Simulation summary

At the r2SCAN+rVV10 level, CaHgGa2Cl8 [R-3] shows a minimum gallium–chlorine bond distance d$_{min}$ of 2.12 Å, a minimum calcium–chlorine bond distance d$_{min}$ of 2.75 Å and a minimum mercury–chlorine bond distance d$_{min}$ of 3.66 Å.
According to r2SCAN+U, MnTiO3 [Cmcm] has an average Bader volume of Mn of 12.2 Å³, an average Bader volume of Ti of 7.8 Å³ and an average Bader volume of O of 17.6 Å³.
According to r2SCAN+rVV10, AuBaSe$_3$ [P2$_1$/m] has a PDOS(E$_F$) of barium 5d orbitals per eV per atom of Ba of 0.019, a PDOS(E$_F$) of gold 5d orbitals per eV per atom of Au of 0.11 and a PDOS(E$_F$) of selenium 4p orbitals per eV per atom of Se of 0.12.
At the r²SCAN level, Hf2CrB6 [P6/mmm] shows an ε$_1$ at 633 nm of 4.5 and an imaginary part of the dielectric function at 633 nm of 15.
According to r2SCAN+rVV10, Ti$_2$PSe$_2$ [R-3m] has a minimum titanium–phosphorus bond distance d$_{min}$ of 2.48 Å and a minimum titanium–selenium bond distance d$_{min}$ of 2.55 Å.
At the r²SCAN level, Li3Al2 [R-3m] shows a B$_0$ of 40 GPa.
According to r²SCAN, In$_3$AgPt$_2$Y$_3$ [P-62m] has an ε$_2$^inter(3 eV) of 14 and an ε$_2$^inter(5 eV) of 6.3.
According to r2SCAN+U, CeRb$_3$F$_6$ [Fm-3m] has a n(Rb 4p) per atom summed over filled states of 6.0, a centroid of the occupied Rb 4p PDOS (E$_{VBM}$ = 0) of -12.46 eV, a n(Ce 5d) per atom summed over filled states of 1.0, a centroid of the occupied Ce 5d PDOS (E$_{VBM}$ = 0) of -6.14 eV, a n(Ce 4f) per atom summed over filled states of 1.2 and a centroid of the occupied Ce 4f PDOS (E$_{VBM}$ = 0) of -0.57 eV.
According to r2SCAN+rVV10, Li2BaSiSe4 [I-42m] has a ΔH$_f$ of -1.42 eV per atom.
According to r2SCAN+U, Ca2MnO4 [Cmce] has an energy above the hull (EAH) of 0.0 meV per atom and a ρ$_{calc}$ of 4.10 g/cm^3. Measurements on Ca2MnO4 (K2NiF4 type, I4/mmm) find a density of 4.067 g/cm³ (powder, 298 K, from measured lattice constants, X-ray density).
According to r²SCAN, Cu$_2$YBaGe$_2$ [P-3m1] has a G of 38.8 GPa, a Young's modulus of elasticity of 97.8 GPa, a transverse contraction ratio of 0.26, a ρ$_{calc}$ of 6.22 g/cm^3, a bulk modulus (K) of 66.7 GPa and a universal anisotropy of 0.82.
According to r²SCAN, ZnAg$_4$La$_5$ [P4/mmm] has an ε$_1$ at 633 nm of -4.2 and an imaginary part of the dielectric function at 633 nm of 14.
According to HSE, Rb2ZnGe2O6 [C2221] has a calculated lowest direct bandgap of 4.80 eV and a calculated E$_g$^SOC of 4.80 eV.
At the r2SCAN+U level, WVZn$_2$O$_6$ [P2$_1$/c] shows a minimum tungsten–oxygen bond distance d$_{min}$ of 1.90 Å, a minimum vanadium–oxygen bond distance d$_{min}$ of 1.95 Å and a minimum zinc–oxygen bond distance d$_{min}$ of 1.99 Å.
At the r²SCAN level, RhZrB$_4$ [Pbam] shows a G of 142 GPa, a Young's modulus of elasticity of 361 GPa, a transverse contraction ratio of 0.27, a ρ$_{calc}$ of 6.89 g/cm^3, a bulk modulus (K) of 260 GPa and a universal anisotropy of 0.31.
At the r²SCAN level, PtPdSrP [Imm2] shows an EFG V$_{zz}$ (Sr) of 0.78 ×10²¹ V/m², a Sr quadrupolar asymmetry parameter η$_Q$ of 0.11, a Sr NQCC (absolute value) of 5.74 MHz, a max. NQR freq. (Sr) of 0.955 MHz, an EFG V$_{zz}$ (P) of -1.32 ×10²¹ V/m² and a P quadrupolar asymmetry parameter η$_Q$ of 0.88.
According to r2SCAN+U, CrMgAgCl$_6$ [P-31c] has a net spin moment of 0.33 Bohr magnetons per atom.
According to r²SCAN, Hf3Fe2In [P4/mmm] has a PDOS(E$_F$) of hafnium 5d orbitals per eV per atom of Hf of 0.57, a PDOS(E$_F$) of iron 3d orbitals per eV per atom of Fe of 0.53, a PDOS(E$_F$) of indium 5s orbitals per eV per atom of In of 0.016 and a PDOS(E$_F$) of indium 5p orbitals per eV per atom of In of 0.20.
At the r²SCAN level, Al$_2$Y$_3$Si$_4$ [C2/m] shows an energy width ΔE of the hyperbolic window of 0.00 eV and an average interband ε₂ between 800 and 2500 nm of 44.
According to r²SCAN, RhSc$_3$N [Cmcm] has a volume of 16.1 Å3/atom.
According to r²SCAN, ScSr$_2$O$_4$ [I4/mmm] has an unscreened Drude ħω_p of 1.24 eV, a minimum unscreened ħω_p over polarizations of 1.16 eV, a lowest-energy plasmon of 1.45 eV, a transparency bandwidth above the plasmon resonance of 0.00 eV, a solar absorptivity of the opaque material of 76 % and a luminous transmittance T$_{lum}$ for a 10 nm thin film of 97 %.
According to r²SCAN, ScCoAl [Pnma] has a minimum cobalt–aluminum bond distance d$_{min}$ of 2.47 Å and a minimum scandium–cobalt bond distance d$_{min}$ of 2.70 Å.
According to r2SCAN+U+rVV10, V$_2$IBr$_3$ [C2/m] has a volume of 27.9 Å3/atom.
According to HSE, UInNaCl$_6$ [P-31c] has a magnitude of the largest U magnetic moment within atomic spheres of 1.88 μB.